Compound, Space group, System, Theory, Remark, Result
monoclinic ZrO2, No. 14, "point defect Pt_Zr, using elemental reference phases for the atomic chemical potentials", HSE06, a hybrid suits this metal reservoir poorly; not checked against measurements, charge-state -4 formation energy (EF at the VB maximum) 25.41 eV
hafnon (HfSiO4), -, "point defect B_O, growth conditions chosen to minimise the dopant's formation energy, chemical potentials of -0.15 eV (B) and -4.37 eV (O) referenced to the elements", r2SCAN with HSE06 band edges, not checked against measurements, charge-state +3 formation energy (EF at the VB maximum) -6.28 eV; charge-state +2 formation energy (EF at the VB maximum) -2.71 eV; charge-state +1 formation energy (EF at the VB maximum) 1.17 eV; charge-state 0 formation energy (EF at the VB maximum) 5.70 eV; charge-state -1 formation energy (EF at the VB maximum) 10.25 eV; charge-state -2 formation energy (EF at the VB maximum) 15.52 eV
bixbyite In2O3, Ia-3, "interstitial As, in the growth that favours it most, with chemical potentials relative to the elements of 0 eV for As", r2SCAN with HSE06 band edges, a lower state may be missing; an unsure finite-size correction; not checked against measurements, charge-state +5 formation energy (EF at the VB maximum) -4.41 eV; charge-state +4 formation energy (EF at the VB maximum) -3.64 eV; charge-state +3 formation energy (EF at the VB maximum) -3.26 eV; formation energy ΔEf with the Fermi level at the center of the bandgap 0.65 eV
alpha-Si3N4, P31c, "P on N's site, on the 6c site with 3 Si neighbours at a mean 1.73 Å, in the growth that favours it most, with chemical potentials relative to the elements of -0.11 eV for P and -2.04 eV for N", r2SCAN with HSE06 band edges, not converged with the cell's size; an unsure finite-size correction; not checked against measurements, charge-state -3 formation energy (EF at the VB maximum) 19.70 eV; charge-state -4 formation energy (EF at the VB maximum) 25.75 eV
3C-SiC, F-43m, "Re on Si's site, in the growth that favours it most, with chemical potentials relative to the elements of -0.13 eV for Re and -0.59 eV for Si", r2SCAN with HSE06 band edges, not checked against measurements, charge-state +2 formation energy (EF at the VB maximum) 1.81 eV; charge-state +1 formation energy (EF at the VB maximum) 2.29 eV; charge-state 0 formation energy (EF at the VB maximum) 4.51 eV; charge-state -1 formation energy (EF at the VB maximum) 7.32 eV; formation energy ΔEf with the Fermi level at the center of the bandgap 3.40 eV
In3AlAs4, No. 215, "point defect Si_Al, alloy with ordered site occupancies, growth conditions best suited to forming the defect, μ_Si − μ_Si(elemental) = -0.14 eV, μ_Al − μ_Al(elemental) = -1.13 eV", r2SCAN+rVV10 with HSE06 band edges + a hydrogenic model with r2SCAN's band mass, not checked against measurements, charge-state 0 formation energy (EF at the VB maximum) 0.64 eV
α-GeTe, R3m, "interstitial Cu, in the growth that favours it most, with chemical potentials relative to the elements of -0.2 eV for Cu", r2SCAN+rVV10 with HSE06 band edges, a lower state may be missing; not checked against measurements, charge-state +1 formation energy (EF at the VB maximum) 0.94 eV; charge-state -1 formation energy (EF at the VB maximum) 2.71 eV; formation energy ΔEf with the Fermi level at the center of the bandgap 1.30 eV
ZnInGaO4, No. 160, "point defect Ca_Ga, growth conditions chosen to minimise the dopant's formation energy, chemical potentials of -5.47 eV (Ca) and -3.76 eV (Ga) referenced to the elements", r2SCAN with HSE06 band edges + a polaron self-interaction correction, not checked against measurements, charge-state 0 formation energy (EF at the VB maximum) 2.32 eV